Calculations on the initial uptake of bis(ethylcyclopentadienyl)ruthenium after the inhibitor 3-hexyne (100 Pa; a layer with a one-molecule gap in each cell wherever it stays) on clean Ru(0001) compared with amorphous HfO₂ with an OH density of 6.7 nm⁻² (precursor gas at 10 Pa) with transition-state theory on optB88-vdW//r2SCAN+rVV10 (no better than guessing on published processes) (remark: r2SCAN+rVV10 missed its lab check on sticking probabilities; first steps on ideal surfaces, not a film's selectivity; one patch of a glass that a learned potential made; this approach missed its lab check on selectivity; uptake on Ru(0001) is rough) yield a log10 of the ratio of the uptake rate on Ru(0001) to that on HfO₂ at 350 °C of 4.1.